Simulation summary

the beryllium tantalum nitride Be3TaN3 [P63/mmc, #194] was studied in DFT-r2SCAN, where its formation energy from the elements equals -1.2 eV/atom. the sodium tantalum tungsten nitride Na2TaW5N8 [P-6m2, #187] was studied in DFT-r2SCAN, where its cell volume per atom equals 11 Å³ per atom. the strontium manganese germanide SrMnGe [P4/nmm, #129] was studied in DFT-HSE06, where its calculated band gap equals 0.3 eV. the silver mercury iodide AgHgI2 [P-1, #2] was studied in HSE06+D3, where its calculated lowest direct bandgap equals 2.76 eV, its calculated band gap including spin-orbit coupling equals 2.33 eV, its mass per unit volume equals 7.23 g cm⁻³ and its energy above the lowest-energy combination of other phases equals 19 meV per atom. Within DFT-r2SCAN, the (131) surface of Hf3Ti3C2N3 [P21/m] is found to have a work function Φ of 3.1 eV. Within RPBE, the (001) surface plane of cobalt nickel germanide CoNi3Ge4 [Pm, #6] is found to have a DFT-RPBE adsorption energy E_ads of H of -0.07 eV. Within DFT-r2SCAN, HfNbGe [P63/mmc] is found to have a total magnetic moment per atom of 0.0 Bohr magnetons per atom. The (230) surface plane of sodium magnesium gallium telluride NaMg2GaTe4 [Pmn21, #31] was studied in r²SCAN+rVV10, where its surface energy γ equals 0.4 J m⁻². KVF6 (potassium hexafluorovanadate(V)) [R-3m, #166] was studied in DFT-r2SCAN, where its incompressibility equals 23 GPa. Sc4InGa intermetallic [P-6m2, #187] was studied in DFT-r2SCAN, where its incompressibility equals 74 GPa. Within DFT-r2SCAN, the (110) surface plane of CaB2O4 (calcium metaborate) [I-4, #82] is found to have a surface energy γ of 0.8 J m⁻². Within r²SCAN+rVV10, AsO2F [Cc] is found to have a mass per unit volume of 5.00 g cm⁻³, an energy above the lowest-energy combination of other phases of 169 meV per atom and an E_coh per atom of 3.83 eV/atom. KNi16Be12HgSe4 [P4/mmm, #123] was studied in DFT-r2SCAN, where its incompressibility equals 63 GPa. the calcium platinum mercury boride CaPt6Hg3B2 [P6/mmm, #191] was studied in DFT-r2SCAN, where its incompressibility equals 137 GPa. The (100) surface of Ni6CuZnN2 [Pm-3m] (no spin) was studied in DFT-PBEsol, where its surface energy γ equals 1.7 J m⁻². Within DFT-r2SCAN, a (110)-oriented Ge2SiO6 surface [P42/mnm, #136] is found to have an ionisation energy of 8.2 eV. the potassium osmium oxide K2OsO3 [Immm, #71] was studied in r²SCAN+rVV10, where its formation energy from the elements equals -1.4 eV/atom. Ag3V4O12 [C2/m] was studied in DFT-r2SCAN, where its calculated band gap equals 0.3 eV. Within DFT-r2SCAN, Zr4CuAl7 [P-3m1] is found to have a total magnetic moment per atom of 0.1 Bohr magnetons per atom. the potassium thallium indium selenide KTl4In5Se10 [I4/mcm, #140] was studied in r²SCAN+rVV10, where its cell volume per atom equals 28 Å³ per atom. Within the study of adsorption in HSE06+D4 (starting from r²SCAN's structures), the (010) surface plane of bismuth copper tungsten oxide BiCuW2O8 [P2/c, #13] (slab: large) is found to have a CO adsorption energy (HSE06+D4) of -0.71 eV. Ag47S24I [P2/m, #10] was studied in r²SCANh, where its total magnetic moment per atom equals 0.0 Bohr magnetons per atom. Within DFT-r2SCAN, the palladium sulfide Pd3S8 [R-3, #148] is found to have a formation energy from the elements of -0.2 eV/atom. Within DFT-PBEsol, PtAlSi [F-43m] is found to have a formation energy from the elements of -0.8 eV/atom. Within DFT-r2SCAN, Mg3TeSe2 [P-3m1, #164] is found to have a cell volume per atom of 22 Å³ per atom. The (112) surface plane of PdSn2 intermetallic [I41/acd, #142] was studied in DFT-r2SCAN, where its work function Φ equals 4.4 eV. Within r²SCAN+U, the manganese scandium oxide MnSc2O4 [Cmcm, #63] is found to have an incompressibility of 166 GPa. Hg2GeSiP4 [I-4] was studied in r²SCAN+rVV10, where its formation energy from the elements equals 0.1 eV/atom. Within DFT (LDA), the (0001) surface of La6Rh5 [P-31m] is found to have a surface energy γ of 1.1 J m⁻². Within DFT-r2SCAN, interstitial H in Nd6U12Pt23 [P-3] (remark: 4f moments left out) is found to have a binding energy (BE) of one additional H atom of 0.28 eV, a volume occupied by a single inserted H atom of -2.9 Å^3 and a change in total magnetization of the cell upon insertion of one H atom of -0.07 μB. the magnesium zinc telluride MgZnTe2 [P-4m2, #115] was studied in r²SCAN+rVV10, where its formation energy from the elements equals -0.8 eV/atom. AgHf8C4S8 [P-3m1, #164] was studied in DFT-r2SCAN, where its total magnetic moment per atom equals 0.0 Bohr magnetons per atom.